Computed values

Within transition-state theory on optB88-vdW//r2SCAN+rVV10, MoO2Cl2 adsorbed on a full inhibitor layer of bis(dimethylamino)dimethylsilane (bound by SiMe2(NMe2)2 → SiC6H17N2* + ½ H2; 1.9 per nm²) on clean Ru(0001) surface (1.57 nm² slab cell, gas phase at 10 Pa) (remark: not checked against measurements; it binds more strongly between the inhibitors; the adsorbed precursor is ionized, so this holds only at about one per cell; with estimated vibrations) is found to have a log10 of the equilibrium site occupancy (fraction of sites) by the intact molecule at 400 °C, neglecting reactions of -5.5.
TiCl4 adsorbed on OH-terminated amorphous TiO2 (4.1 OH nm⁻²) (1.46 nm² slab cell, gas phase at 10 Pa) was studied in transition-state theory on HSE06-D3(BJ)//r2SCAN+rVV10 (remark: not checked against measurements; one patch of a glass that a learned potential made; the adsorbed molecule has a nearly broken bond), where its log10 of the equilibrium site occupancy (fraction of sites) by the intact molecule at 250 °C, neglecting reactions equals 0.0.
(ethylcyclopentadienyl)(pyrrolyl)ruthenium adsorbed on β-phase Si3N4(0001) covered by 6.0 OH and 6.0 NH per nm² (1.50 nm² slab cell, gas phase at 10 Pa) was studied in transition-state theory on HSE06-D3(BJ)//r2SCAN+rVV10 (remark: not checked against measurements; the slab has a lower form), where its log10 of the equilibrium site occupancy (fraction of sites) by the intact molecule at 250 °C, neglecting reactions equals -4.4.
Within transition-state theory on r2SCAN+rVV10, (cyclopentadienyl)tris(dimethylamido)hafnium adsorbed on TiN(111), with a full layer of O in the places of the next N, and H on one O in three (0.93 nm² cell, gas at 10 Pa) (remark: not checked against measurements; crowded by its periodic images) is found to have a log10 of the equilibrium site occupancy (fraction of sites) by the intact molecule at 250 °C, neglecting reactions of -3.4.
Within transition-state theory on rev-vdW-DF2//r2SCAN+rVV10, H2O adsorbed on a full inhibitor layer of chlorotrimethylsilane (bound by SiMe3Cl + H* → SiC3H9* + HCl; 2.5 per nm²) on OH-terminated amorphous HfO2 (6.7 OH nm⁻²) (1.19 nm² slab cell, gas phase at 10 Pa) (remark: r2SCAN+rVV10 missed its lab check on layers' densities and losses; one patch of a glass that a learned potential made) is found to have a log10 of the equilibrium site occupancy (fraction of sites) by the intact molecule at 250 °C, neglecting reactions of -4.6.
Within transition-state theory on optB88-vdW//r2SCAN+rVV10, MoCl5 adsorbed on a full inhibitor layer of diethyl disulfide (bound by Et2S2 → 2 C2H5S*; 2.6 per nm²), less one molecule per cell, on bare Mo(110) (1.54 nm² cell, gas at 10 Pa) (remark: not checked against measurements; the inhibitors move aside, over an unknown barrier; with estimated vibrations) is found to have a log10 of the equilibrium site occupancy (fraction of sites) by the intact molecule at 400 °C, neglecting reactions of 0.0.
HfCl4 adsorbed on a full inhibitor layer of butylphosphonic acid (bound by BuPO3H2 + OH* → PC4H10O3* + H2O; 3.4 per nm²), less one molecule per cell, on OH-terminated amorphous SiO2 (4.1 OH nm⁻²) (1.45 nm² slab cell, gas phase at 10 Pa) was studied in transition-state theory on r2SCAN+rVV10 (remark: not checked against measurements; one patch of a glass that a learned potential made; the slab has a lower form; with estimated vibrations), where its log10 of the equilibrium site occupancy (fraction of sites) by the intact molecule at 250 °C, neglecting reactions equals 0.0.
Bis(ethylcyclopentadienyl)ruthenium adsorbed on a full inhibitor layer of 1,3-dimethylimidazol-2-ylidene (bound by IMe → C5H7N2* + ½ H2; 3.4 per nm²), less one molecule per cell, on bare Cu(111) (1.48 nm² cell, gas at 10 Pa) was studied in transition-state theory on rev-vdW-DF2//r2SCAN+rVV10 (remark: not checked against measurements; with estimated vibrations), where its log10 of the equilibrium site occupancy (fraction of sites) by the intact molecule at 250 °C, neglecting reactions equals -8.1.
Within transition-state theory on ωB97M-V//r2SCAN+rVV10, bis(ethylcyclopentadienyl)ruthenium adsorbed on a full inhibitor layer of butanethiol (bound by BuSH + OH* → C4H9S* + H2O; 3.0 per nm²) on monoclinic ZrO2(-111), hydroxylated (4.5 bridging OH per nm²) (1.33 nm² slab cell, gas phase at 10 Pa) (remark: not checked against measurements; with estimated vibrations) is found to have a log10 of the equilibrium site occupancy (fraction of sites) by the intact molecule at 250 °C, neglecting reactions of -4.9.
Within transition-state theory on r2SCAN+rVV10, tetrakis(tert-butoxo)hafnium adsorbed on a full inhibitor layer of butanethiol (bound by BuSH → C4H9* + S* + ½ H2; 2.7 per nm²) on bare W(110) (1.48 nm² cell, gas at 10 Pa) (remark: not checked against measurements; the inhibitors move aside, over an unknown barrier; with estimated vibrations) is found to have a log10 of the equilibrium site occupancy (fraction of sites) by the intact molecule at 250 °C, neglecting reactions of -8.8.
Within transition-state theory on rev-vdW-DF2//r2SCAN+rVV10, MoO2Cl2 adsorbed on a full inhibitor layer of phenol (bound by phenol + OH* → C6H5O* + H2O; 3.6 per nm²) on OH-terminated amorphous Al2O3 (7.2 OH nm⁻²) (1.11 nm² slab cell, gas phase at 10 Pa) (remark: not checked against measurements; one patch of a glass that a learned potential made; the slab has a lower form; with estimated vibrations) is found to have a log10 of the equilibrium site occupancy (fraction of sites) by the intact molecule at 400 °C, neglecting reactions of -10.1.
Tetraisopropoxohafnium adsorbed on amorphous MoO3 with 4.1 OH/nm² (model of the native oxide on Mo) (1.46 nm² slab cell, gas phase at 10 Pa) was studied in transition-state theory on rev-vdW-DF2//r2SCAN+rVV10 (remark: not checked against measurements; includes a rearrangement of the surface; one patch of a glass that a learned potential made), where its log10 of the equilibrium site occupancy (fraction of sites) by the intact molecule at 250 °C, neglecting reactions equals -2.5.
Tetrakis(dimethylamido)hafnium adsorbed on a full inhibitor layer of butylphosphonic acid (bound by BuPO3H2 + OH* → PC4H10O3* + H2O; 4.7 per nm²), less one molecule per cell, on amorphous Ta2O5 with 4.7 OH per nm² (1.27 nm² cell, gas at 10 Pa) was studied in transition-state theory on rev-vdW-DF2//r2SCAN+rVV10 (remark: not checked against measurements; one patch of a glass that a learned potential made; the reference layer relaxed to a lower form; the slab has a lower form; with estimated vibrations), where its log10 of the equilibrium site occupancy (fraction of sites) by the intact molecule at 250 °C, neglecting reactions equals -9.2.
Within transition-state theory on optB88-vdW//r2SCAN+rVV10, bis(ethylcyclopentadienyl)ruthenium adsorbed on a full inhibitor layer of (dimethylamino)trimethylsilane (bound by SiMe3(NMe2) + H* → SiC3H9* + C2H7N; 3.4 per nm²) on OH-terminated amorphous InGaZnO4 (6.9 OH nm⁻²) (1.16 nm² slab cell, gas phase at 10 Pa) (remark: not checked against measurements; crowded by its periodic images; one patch of a glass that a learned potential made; the slab has a lower form; with estimated vibrations) is found to have a log10 of the equilibrium site occupancy (fraction of sites) by the intact molecule at 250 °C, neglecting reactions of -5.8.